Formula; Space group; Functional; Aggregate shear-wave velocity VS [km s⁻¹]; Elastic-constant Debye temperature TD [K]
Ga₄SbAs₃; #215; DFT-LDA; 2.730; 315.1